First-principles data

* InGa$_{5}$Sb$_{6}$ (P$\bar{4}$m2): DFT (PBEsol) elastic tensor component C$_{44}$ 34.60 GPa, VRH Poisson's ratio 0.265, empirical Vickers hardness estimate 4.169 GPa, isotropic aggregate V$_{P}$ 3.926 km/s, v$_{t}$ (polycrystal) 2.221 km/s, Debye temperature (elastic) 238.0 K
* KCaP (P4/nmm): PET-MAD-S 1.6 (machine-learned potential) elastic tensor component C$_{44}$ 21.60 GPa, VRH Poisson's ratio 0.234, isotropic aggregate V$_{P}$ 5.309 km/s, v$_{t}$ (polycrystal) 3.128 km/s, Debye temperature (elastic) 344.2 K
* Rb$_{2}$AuI (R$\bar{3}$m): SevenNet-l3i5 (machine-learned potential) elastic tensor component C$_{44}$ 6.39 GPa, VRH Poisson's ratio 0.359, isotropic aggregate V$_{P}$ 1.827 km/s, v$_{t}$ (polycrystal) 0.857 km/s, Debye temperature (elastic) 78.66 K
* Pb$_{3}$GeSn$_{2}$ (P3m1): PET-OMat-S (machine-learned potential) elastic tensor component C$_{44}$ 10.78 GPa, VRH Poisson's ratio 0.332, isotropic aggregate V$_{P}$ 2.638 km/s, v$_{t}$ (polycrystal) 1.323 km/s, Debye temperature (elastic) 131.5 K
* NaLiAl$_{2}$O$_{4}$ (R$\bar{3}$m), SL with (m, n) = (1, 1): PET-MAD-S 1.6 (machine-learned potential) elastic tensor component C$_{44}$ 77.77 GPa, VRH Poisson's ratio 0.190, isotropic aggregate V$_{P}$ 9.126 km/s, v$_{t}$ (polycrystal) 5.648 km/s, Debye temperature (elastic) 903.6 K
* Zr3PdAl3Ge2 (P-62m): PET-OMat-S (machine-learned potential) elastic tensor component C$_{44}$ 70.62 GPa, VRH Poisson's ratio 0.404, isotropic aggregate V$_{P}$ 4.801 km/s, v$_{t}$ (polycrystal) 1.929 km/s, Debye temperature (elastic) 249.5 K
* Mg$_{3}$Ir$_{2}$PtIn$_{3}$ (P$\bar{6}$2m): SevenNet-l3i5 (machine-learned potential) elastic tensor component C$_{44}$ 29.00 GPa, VRH Poisson's ratio 0.369, isotropic aggregate V$_{P}$ 3.701 km/s, v$_{t}$ (polycrystal) 1.686 km/s, Debye temperature (elastic) 215.9 K
* Cs$_{2}$RbPF$_{6}$ (Fm$\bar{3}$m): HSE06 hybrid DFT elastic tensor component C$_{44}$ 8.09 GPa, VRH Poisson's ratio 0.333, isotropic aggregate V$_{P}$ 3.446 km/s, v$_{t}$ (polycrystal) 1.724 km/s, Debye temperature (elastic) 210.1 K